Computed values

silicon-rich amorphous SiN:H network in which H makes up 13% of the atoms (Si52N56H16 cell), one He atom, at one cell's bottleneck, in a ring of 9 Si and 5 N atoms, centred 1.33 Å from the nearest atom of the undisturbed glass, closest contact He to H 1.87 Å, at the transition state by r²SCAN+rVV10 (remark: the glass is a bond-switching model) → Bader charge on He -0.05 e, max. atomic displ. (host atoms) 0.55 Å, glass strain energy 0.26 eV
MgSiO3 with an amorphous structure, one He atom, static geometry at the minimum-energy site of one simulation cell, centre 2.52 Å from the closest atom of the guest-free glass, closest contact He···Mg = 2.49 Å by r²SCAN+rVV10 (remark: a learned potential made the glass; bonds of the glass change) → Bader charge on He -0.02 e, max. atomic displ. (host atoms) 0.65 Å, glass strain energy -0.02 eV
amorphous SiOₓ with x = 1.5 (modelled as Si44O66), one He atom, at one cell's lowest site, centred 3.01 Å from the nearest atom of the undisturbed glass, closest contact He to O 3.02 Å, at rest by r²SCAN+rVV10 (remark: the glass is a bond-switching model) → Bader charge on He -0.01 e, max. atomic displ. (host atoms) 0.02 Å, glass strain energy 0.00 eV
LaAlO3 with an amorphous structure, one He atom, static geometry at the minimum-energy site of one simulation cell, centre 2.38 Å from the closest atom of the guest-free glass, closest contact He···O = 2.55 Å by r²SCAN+rVV10 (remark: a learned potential made the glass) → Bader charge on He -0.03 e, max. atomic displ. (host atoms) 0.17 Å, glass strain energy 0.04 eV
orthorhombic Si2Zr [No. 63], helium interstitial, energetically preferred site, He with 5 neighboring Si by r²SCAN → Bader charge on He -0.17 e, V_Bader(He) 4.2 Å³
tetragonal Ta [No. 136], He_i migration, at the top of the highest barrier on the 3D diffusion pathway, 3 Ta neighboring He by r²SCAN → Bader charge on He -0.21 e, V_Bader(He) 4.0 Å³
hexagonal CW [No. 187], He_i migration, He adjacent to 1 C and 2 W at the highest saddle of the three-dimensional diffusion path, with host C shifted out of lattice positions by r²SCAN → Bader charge on He -0.10 e, V_Bader(He) 3.2 Å³
Pd2Si [P-62m], He migration by the interstitial mechanism, at the highest saddle for diffusion in three dimensions, He next to 4 Pd and 1 Si by r²SCAN → Bader charge on He -0.10 e, V_Bader(He) 4.0 Å³
Ta3N5 with an amorphous structure, one He atom, static geometry at the minimum-energy site of one simulation cell, centre 2.53 Å from the closest atom of the guest-free glass, closest contact He···N = 2.57 Å by r²SCAN+rVV10 (remark: a learned potential made the glass) → Bader charge on He -0.04 e, max. atomic displ. (host atoms) 0.07 Å, glass strain energy 0.01 eV